First-principles data

Crystal	System	Theory	min. Mo-Mo interatomic distance, d_min [Å]	Minimum Mo-Cu distance [Å]	Molybdenum solute charge by Bader partitioning [e]	Grain boundary expansion relative to the clean boundary, measured along the boundary normal [Å]
Mo impurity in a Σ3 [1-10](112) symmetric tilt boundary of FCC Cu	on Cu sites, solute coverage 6.39 atoms/nm²	r2SCAN	2.53	2.61	0.46	0.17